According to HSE06, In1 Na1 Te4 Zn2 (No. 121) has an enthalpy of formation of -0.63 eV per atom. At the r2SCAN level, Zr4GeTe3 (Pm-3m) shows an enthalpy of formation of -0.65 eV per atom.